Simulation summary

Task: estimate the r²SCAN+rVV10//rev-vdW-DF2 result for the C(ads) layer on Si/Ti-terminated TiSi₂(131) (C54 structure with a < b < c) (cell cross-section 1.11 nm^2) (remark: not checked against measurements; the surface itself rearranges; at best metastable in rev-vdW-DF2).
Answer: integral formation energy per adsorbate at 11.8 nm⁻², CH₄(g)/H₂(g) references 2.12 eV

Task: estimate the optB88-vdW//rev-vdW-DF2 result for an adlayer of CH3O on Si-terminated hexagonal MoSi2(10-11) (1.07 nm² cell) (remark: not checked against measurements; the surface itself rearranges; may be far too high, as forms that rebuild the surface were set aside).
Answer: mean energy of formation per adspecies at a surface density of 11.2 nm⁻², relative to CH₄(g), H₂O(g) and H₂(g) 0.20 eV, mean energy of formation per adspecies at a surface density of 12.2 nm⁻², relative to CH₄(g), H₂O(g) and H₂(g) 0.31 eV and mean energy of formation per adspecies at a surface density of 14.1 nm⁻², relative to CH₄(g), H₂O(g) and H₂(g) 0.55 eV